First-principles data

Formula & Case & Functional & Remark & Weakest principal phosphorus-31 hyperfine coupling [MHz] & Median-magnitude eigenvalue of A(³¹P) [MHz] & Largest-magnitude principal value of the ³¹P hyperfine tensor [MHz] \\
\hline
InP (indium monophosphide) & point defect $\mathrm{In_{P}}$, charge +1, spin 3/2, about Td symmetry, nucleus: P with 4 In at 2.55 to 2.56 Å, 8.38 Å from the atom with the most spin, mean of 12 alike & hybrid DFT (HSE06) & the isotropic part lacks core polarization & 4.87 & 4.92 & 10.0 \\
GaP (gallium monophosphide) & ($\mathrm{V_{Ga}}$–$\mathrm{Si_{Ga}}$) defect complex, charge 0, spin 1, about Cs symmetry, nucleus: P with 4 Ga at 2.36 to 2.38 Å, 3.84 Å from the atom with the most spin, mean of 2 alike & hybrid DFT (HSE06) & the isotropic part lacks core polarization & 8.87 & 9.32 & 35.6 \\